Calculated properties

compound & symmetry & theory & E_form [eV/atom] \\
\hline
BiGaN₂ & P4̄m2, no. 115 & LDA & 0.22 \\